Formula	Symmetry	Functional	Remark	Energy of formation [eV per atom]
BeCdGeO4	I-4	PBEsol+D3(BJ)	doubtful: it includes the strain energy of another functional's geometry	-1.88
rubidium potassium gallium hydride (RbK3Ga4H4)	Pm, monoclinic	DFT-LDA	doubtful: it includes the strain energy of another functional's geometry	-0.25
sodium silver lead selenide (NaAgPbSe2)	P2/c, monoclinic	GGA-PBEsol	-	-0.48
magnesium mercury telluride (MgHg3Te4)	R3m, rhombohedral	PBEsol+SOC	doubtful: it includes the strain energy of another functional's geometry	-0.31
vanadium selenide (V2Se3)	P-31c, trigonal	MS1	doubtful: it includes the strain energy of another functional's geometry	-0.90
Zr3TaC2	P-3m1	DFT-LDA	doubtful: it includes the strain energy of another functional's geometry	-0.59
Cs2SiH6	Fm-3m	GAM	-	-0.13
zirconium tin oxide (ZrSnO4)	Pmm2, orthorhombic	MACE-MPA-0+D3(BJ) (machine-learned potential)	-	-2.70
tantalum chromium tungsten carbide (Ta3CrW2C3)	P3m1, trigonal	HSE	-	-0.27
Au-Ag-Ni-In compound Au3Ag4Ni2In3	P3m1, trigonal	r²SCAN	-	0.08
Nb-Ir compound NbIr2	P6/mmm, hexagonal	OFR2	-	-0.32
potassium indium selenide (KInSe2)	I-42d, tetragonal	MS2	doubtful: it includes the strain energy of another functional's geometry	-0.94
Pd-Au-Zn compound PdAu2Zn2	R-3m, rhombohedral	PET-OMat-S (machine-learned potential)	-	-0.32
hafnium niobium oxide (HfNbO4)	I-4m2, tetragonal	SevenNet-l3i5 (machine-learned potential)	-	-2.93
Hg4ZnSeTe4	R3m, rhombohedral	r²SCAN	-	-0.26
Al2B3N3P2	I-4m2	PET-OMat-S (machine-learned potential)	-	-0.42
Sc2Zn5Cd	Amm2	GGA-PBEsol	-	-0.28
Hf-Fe-Zn compound Hf4Fe3Zn	P4/mmm, tetragonal	r2SCAN+rVV10	-	-0.15
Mo-Cd compound Mo3Cd	Pm-3n, cubic	MS-B86bl	-	0.36
Co5Ge2Si3	P2/m, monoclinic	GGA-PBEsol	-	-0.36
titanium cobalt nickel silicide (Ti2CoNiSi4)	Pm, monoclinic	optPBE-vdW	doubtful: it includes the strain energy of another functional's geometry	-0.48
La2TeS	R-3m, rhombohedral	vdW-DF3-opt1	-	-1.99
lanthanum tin carbide (La3SnC2)	I4/mmm, tetragonal	SOGGA11	-	-0.34
Ni8AgSn3	P-6m2	r²SCAN	doubtful: it includes the strain energy of another functional's geometry	0.01
In2AlPN4	Pm	DFT-LDA	doubtful: it includes the strain energy of another functional's geometry	-0.72
Hf-Pt-Cu-In compound HfPtCuIn	F-43m, cubic	WC	doubtful: it includes the strain energy of another functional's geometry	-0.59
Ta-Pd-Pt compound Ta3PdPt2	P4/mmm, tetragonal	optB88-vdW	doubtful: it includes the strain energy of another functional's geometry	-0.52
yttrium gallium fluoride (YGaF6)	Fm-3m, cubic	SevenNet-0 (machine-learned potential)	-	-3.34
Y-Sc-Au-Pb compound YScAu2Pb2	P3m1, trigonal	GGA-PBEsol	-	-0.62
CdMg7S6Se2	P3m1, trigonal	GGA-PBEsol	-	-1.26
Ta3Si4Ge2	C2, monoclinic	GGA-PBEsol	-	-0.48
Ge7S5Se2	C2/m, monoclinic	HSE	doubtful: it includes the strain energy of another functional's geometry	-0.12